Computed values

r2SCAN+rVV10 gives Eu2AtBr3 (P63mc) a spontaneous magnetization of 0.72 T. r2SCAN meta-GGA predicts that HfMoFe$_{4}$ (#216) has a spontaneous magnetization of 1.37 T and a DOS spin polarization at E$_{F}$ of 38 %. r2SCAN+U predicts that Ba$_{6}$La$_{2}$Fe$_{4}$O$_{15}$ (#9) has a spontaneous magnetization of 0.27 T. r2SCAN meta-GGA gives Ni$_{5}$IrGe$_{2}$ (#55) a spontaneous magnetization of 0.15 T and a DOS spin polarization at E$_{F}$ of -64 %. r2SCAN meta-GGA predicts that V6AlP (Pm-3) has a spontaneous magnetization of 0.14 T and a DOS spin polarization at E$_{F}$ of -38 %. r2SCAN meta-GGA gives MnNi$_{5}$Ge (#123) a spontaneous magnetization of 0.71 T and a DOS spin polarization at E$_{F}$ of -35 %. r2SCAN meta-GGA gives Ni$_{4}$IrCu (#12) a spontaneous magnetization of 0.57 T and a DOS spin polarization at E$_{F}$ of -61 %. r2SCAN meta-GGA predicts that Sr$_{4}$Cu (#87) has a spontaneous magnetization of 0.012 T. r2SCAN meta-GGA predicts that La15In4Sn (P4/mmm) has a spontaneous magnetization of 0.022 T and a DOS spin polarization at E$_{F}$ of -1 %. r2SCAN meta-GGA gives Ag$_{2}$(HF)$_{2}$(HF$_{2}$)F$_{2}$ (#15) a spontaneous magnetization of 0.072 T. r2SCAN meta-GGA predicts that Y$_{6}$Au$_{2}$Se (#14) has a spontaneous magnetization of 0.067 T and a DOS spin polarization at E$_{F}$ of 2 %. r2SCAN meta-GGA gives ZrTaFeRu (#99) a spontaneous magnetization of 0.19 T and a DOS spin polarization at E$_{F}$ of 58 %. r2SCAN meta-GGA gives BaPd$_{8}$O$_{16}$ (#7) a spontaneous magnetization of 0.075 T and a DOS spin polarization at E$_{F}$ of 88 %. r2SCAN+rVV10 predicts that NaInNpCl$_{6}$ (#163) has a spontaneous magnetization of 0.13 T. r2SCAN+U predicts that NaLi$_{2}$NpBr$_{6}$ (#146) has a spontaneous magnetization of 0.16 T. r2SCAN meta-GGA gives Sr2CuF8 (C2/m) a spontaneous magnetization of 0.083 T and a DOS spin polarization at E$_{F}$ of -100 %.